Computed values

| Formula | Case | Method | Remark | Adsorption energy E_ads (negative = exothermic) [eV] |
|---|---|---|---|---|
| H2S on an a-Al2O3 slab with a surface density of 7.2 F per nm² | non-dissociative adsorption, θ = 0.90 nm⁻² | HSE06-D3//r²SCAN+rVV10 | not checked against measurements; one small patch, and a learned potential made the glass; the surface is metastable, as it has a lower form; a bond of the surface opens | -0.94 |
| SiPh(OMe)3 adsorbed on hydroxylated monoclinic HfO2(-111), with 2.3 terminal OH and 2.3 bridging OH per nm² | non-dissociative adsorption, θ = 0.76 nm⁻² | rev-vdW-DF2//r²SCAN+rVV10 | not checked against measurements | -1.85 |
| SiH2 adsorbed on amorphous SiO2 with 4.1 OH per nm² | coverage 0.69 per nm², intact | ωB97M-V//r²SCAN+rVV10 | the same calculation in r2SCAN+rVV10 missed its lab check; one small patch, and a learned potential made the glass; the surface is metastable, as it has a lower form; at best metastable, as a reacted form is lower in r2SCAN+rVV10 | -1.13 |
| adsorbed TaF5 on Si(111):H with every surface Si site bearing one H | non-dissociative adsorption, θ = 0.87 nm⁻² | ωB97M-V//r²SCAN+rVV10 | not checked against measurements; counts from the monomer, though the vapour can be largely dimers | -0.45 |